## (100) FeB-type hafnium monosilicide surface (No. 62), d_slab = 3.4 Å
r2SCAN results
average nearest-neighbor distance: 2.525 Å
film thickness measured between the outermost atomic centers: 1.923 Å
minimum distance between any two atoms: 2.453 Å

## In4PbTe3 (No. 140)
LDA results
remark: doubtful: it includes the strain energy of another functional's geometry
formation enthalpy: -0.17 eV per atom

## Ru (Fm-3m), (110) surface, 8.0 Å film
PBE results
work function φ: 4.35 eV
observed: Ru (hexagonal close packed, P63/mmc): work function 4.71 eV

## (010) Ba2CuO3 surface (No. 71), d_slab = 8.2 Å
SevenNet-l3i5 (machine-learned potential) results
surface energy: 0.59 J/m²

## Bi2SbGaTe6 (No. 8), 2D form, 1L
rev-vdW-DF2 results
remark: doubtful
EA: 5.00 eV

## (100) PdPt surface (No. 129), d_slab = 8.2 Å
EAM (force field) results
surface energy: 2.13 J/m²

## (11-20) w-boron nitride surface (No. 186), d_slab = 5.1 Å
SevenNet-l3i5 (machine-learned potential) results
surface energy: 1.90 J/m²

## (010) Pt2AgCu4Al3 surface (No. 8), d_slab = 8.4 Å
r2SCAN results
density of electronic states g(E) within roughly 0.2 eV on either side of the Fermi level: 0.366 states/eV per atom